## trigonal NiSn₂F₆ (P3̄, No. 147)
r2SCAN+U+rVV10 shifted to the HSE06 gap results
refractive index for 589 nm light polarised normal to the c axis: 1.89
index of refraction along c at a wavelength of 589 nm: 1.81

## monoclinic CaBr₂·2H₂O (C2/m, No. 12)
r2SCAN+rVV10 shifted to the HSE06 gap results
n (E ∥ b, λ = 589 nm): 1.63
refractive index (589 nm, 41° from c): 1.64
refractive index n at 49° from [100] (λ = 589 nm): 1.72

## RbYS4 (P4/nbm)
r2SCAN shifted to the HSE06 gap results
refractive index for 589 nm light polarised normal to the c axis: 2.54
index of refraction along c at a wavelength of 589 nm: 2.16

## tetragonal K₂MnH₅ (P4/mmm, No. 123)
r2SCAN shifted to the HSE06 gap results
refractive index for 589 nm light polarised normal to the c axis: 1.77
index of refraction along c at a wavelength of 589 nm: 2.15

## orthorhombic RbGe₂SiP₃ (Pmc2₁, No. 26)
r2SCAN+rVV10 shifted to the HSE06 gap results
refractive index n along [100] at λ = 589 nm: 3.31
n (E ∥ b, λ = 589 nm): 2.91
index of refraction along c at a wavelength of 589 nm: 3.24

## C18H10N4 (C2/c)
r2SCAN+rVV10 shifted to the HSE06 gap results
n (E ∥ b, λ = 589 nm): 1.58
refractive index (589 nm, 36° from c): 1.94
refractive index n at 45° from [100] (λ = 589 nm): 2.05

## tetragonal Tl₂PbSiTe₄ (I4̄2m, No. 121)
r2SCAN+rVV10 shifted to the HSE06 gap results
refractive index for 589 nm light polarised normal to the c axis: 4.23
index of refraction along c at a wavelength of 589 nm: 5.24

## orthorhombic C₄H₁₄F₅InN₂ (Ibam, No. 72)
r2SCAN+rVV10 shifted to the HSE06 gap results
refractive index n along [100] at λ = 589 nm: 1.52
n (E ∥ b, λ = 589 nm): 1.51
index of refraction along c at a wavelength of 589 nm: 1.52

## monoclinic Na₂BCl₅ (Cm, No. 8)
r2SCAN+rVV10 shifted to the HSE06 gap results
refractive index n at 39° from [100] (λ = 589 nm): 1.54
n (E ∥ b, λ = 589 nm): 1.63
refractive index (589 nm, 39° from c): 1.64

## monoclinic TlAg₂SrCl₈ (P2/m, No. 10)
r2SCAN+rVV10 shifted to the HSE06 gap results
n (E ∥ b, λ = 589 nm): 1.68
refractive index (589 nm, 31° from c): 2.21
refractive index n at 35° from [100] (λ = 589 nm): 2.74

## HgBeTe2 (Pna21)
r2SCAN shifted to the HSE06 gap+SOC results
refractive index n along [100] at λ = 589 nm: 3.33
n (E ∥ b, λ = 589 nm): 3.55
index of refraction along c at a wavelength of 589 nm: 3.51

## trigonal MnZrBr₆ (P3̄1c, No. 163)
r2SCAN+U+rVV10 shifted to the HSE06 gap results
refractive index for 589 nm light polarised normal to the c axis: 2.16
index of refraction along c at a wavelength of 589 nm: 2.12

## monoclinic Ag₃AlSe₃ (P2₁/c, No. 14)
r2SCAN+rVV10 shifted to the HSE06 gap results
refractive index n at 57° from [100] (λ = 589 nm): 2.98
n (E ∥ b, λ = 589 nm): 3.20
refractive index (589 nm, 12° from c): 3.20

## Ag2AsPSe4 (P1)
r2SCAN+rVV10 shifted to the HSE06 gap results
refractive index n at 49° from [100] (λ = 589 nm): 3.03
refractive index (589 nm, 28° from c): 3.34
refractive index n at 47° from [100] (λ = 589 nm): 3.52

## tetragonal K₂EuP₄O₁₂ (I4̄, No. 82)
r2SCAN shifted to the HSE06 gap results
refractive index for 589 nm light polarised normal to the c axis: 1.56
index of refraction along c at a wavelength of 589 nm: 1.57

## monoclinic Cs₂Ge₃Cl₈ (C2/m, No. 12)
r2SCAN+rVV10 shifted to the HSE06 gap results
refractive index n at 4° from [100] (λ = 589 nm): 1.98
n (E ∥ b, λ = 589 nm): 1.98
RI at 589 nm (close to the ab-plane normal): 2.04